According to RPBE//rev-vdW-DF2, the reaction Si$_3$H$_8$* → SiH$_3$SiH$_2$* + SiH$_3$* on Si-terminated CoSi$_2$(111) precovered with 3.6 CO per nm² (1.12 nm² surface supercell) (remark: not checked against measurements; an adsorbed state may be short-lived) has a reaction energy for separately adsorbed reactants and products of -0.49 eV.

According to optB88-vdW//rev-vdW-DF2, the reaction Al(dmap)Cl* → Al(dmap)* + Cl* on Al-terminated NiAl(100) (dmap: 1-dimethylamino-2-propoxide) (remark: this method puts whole depositions too far uphill) has a reaction energy for separately adsorbed reactants and products of -0.13 eV.

According to RPBE//r²SCAN+rVV10, the reaction SiH3(NiPr2) → SiH3* + NiPr2* (dissociative adsorption) on clean wurtzite ZnO(10-10) surface (surface cell area 1.34 nm²) (remark: not checked against measurements; charge probably enters the slab's conduction band, so it's sensitive to the k-mesh and method) has a reaction energy ΔE, separated reactants → product, at the most favorable site found of 0.23 eV.

At the r²SCAN+rVV10//rev-vdW-DF2 level, the surface reaction HfI$_4$_ads → HfI$_3$_ads + I_ads on HfN(100), Hf/N termination (remark: this method puts whole depositions too far uphill) shows a reaction energy for separately adsorbed reactants and products of 0.30 eV.

At the RPBE//rev-vdW-DF2 level, the reaction Al(CH3CH(CH2)CH3)* → Al* + CH3CH(CH2)CH3* on Al-terminated Ni2Al3(10-11) (remark: this method puts whole depositions too far uphill) shows a reaction energy for separately adsorbed reactants and products of -0.10 eV.

According to optB88-vdW//rev-vdW-DF2, the reaction cyclo[C(CH(CH2)(CH3))CHCHC(CH3)CHCH]* + O* → cyclo[C(C(CH2)(CH3))CHCHC(CH3)CHCH]* + OH* on Ru(10-15) (remark: not checked against measurements) has a reaction energy for separately adsorbed reactants and products of -0.24 eV.

According to r²SCAN+rVV10//rev-vdW-DF2, the reaction ZrCp2Cl2* + AlCl2* → ZrCp2Cl* + AlCl3* on Al-terminated D023-ZrAl3(110) (remark: this method puts whole depositions too far uphill) has a reaction energy for separately adsorbed reactants and products of -0.50 eV.

According to ωB97M-V//r²SCAN+rVV10, the reaction In(CH3)2* → InCH3* + CH3* (decomposition of an adsorbed fragment; the group's CH3 moves to a surface In atom that is three or more bonds from its site, and its In atom bonds to a surface In atom that is bonded to its site) at two bonded surface atoms (In-CH3 and As-In(CH3)2) on otherwise clean InAs(110) (1.57 nm² cell) (remark: not checked against measurements) has a net energy change on reaction, ΔE of 0.59 eV and a ΔE$_r$ (product at best site found) of 0.32 eV.